At the vdW-DF2 level, Mo2SeTe3 [Pm] (-1.5% uniaxial strain along [100]) shows an average volume per atom of 28.4 Å^3/atom.

According to optB88-vdW, BiSrBaBr [R3̄m, rhombohedral] has an average volume per atom of 41.9 Å^3/atom.

According to r²SCAN, MgPd5 [Cmmm] has an average volume per atom of 15.1 Å^3/atom.

At the GGA-PBEsol level, BeZnSi2As4 [I-42m] shows an average volume per atom of 19.9 Å^3/atom.